[B3LYP-D4/C-PCM] fourth intermediate in the aqueous cleavage of the Si-N bond of Si(NH2)2F-NH2 (a cluster model of silicon nitride) by acid hydrolysis with H3O⁺, 3 further explicit waters, etchant at 1 mol/L, associative path; at this point: adduct: Si-N distance (bond to the leaving group) = 1.943 Å, Si-O distance (new bond) = 1.640 Å, angle between the new bond and the bond to the leaving group = 94 degrees
[B3LYP-D4/C-PCM] first transition state of the Si-N bond-breaking wet-etch reaction between aqueous HF and Si(NH2)3-NHSi(NH2)3 (SiN_x cluster model), 3 further explicit waters, etchant at 1 mol/L, associative path; at this point: Si-F forms: Si-N distance (bond to the leaving group) = 1.719 Å, magnitude of the imaginary frequency = 164 cm-1, Si-F distance (forming bond) = 2.280 Å, angle between the forming bond and the bond to the leaving group = 79 degrees
[B3LYP-D4/C-PCM] third transition state in the aqueous cleavage of the Si-N bond of Si(NH2)2-NH in the ring Si(NH2)2NH(SiH2NH)2 (a cluster model of silicon nitride) by H3PO4, 3 further explicit waters, etchant at 1 mol/L, associative path; at this point: Si-N breaks: Si-N distance (bond to the leaving group) = 2.540 Å, magnitude of the imaginary frequency = 135 cm-1
[ωB97X-D3(BJ)] gas-phase reaction Si(CH3)3(N(CH3)2) + Si(O)(OSiH3)2 → Si(CH3)3(OSi(OSiH3)2(N(CH3)2)), second reactant: a molecular model of a silanone, which is an Si=O; surface modeled: silica: Si-N distance (reacting bond in the first reactant) = 1.74 Å, Si-N Mayer bond order (reacting bond in the first reactant) = 1.07, Hirshfeld charge on the Si in the first reactant = 0.41 e